Crystal, Space group, Method, Remark, Energy of mixing from Sc4InAl and Sc4InGa in the P-6m2 structure [meV/atom]
Sc8In2AlGa, "Imm2, #44", optB86b-vdW, doubtful: it includes the strain energy of another functional's geometry, -2.026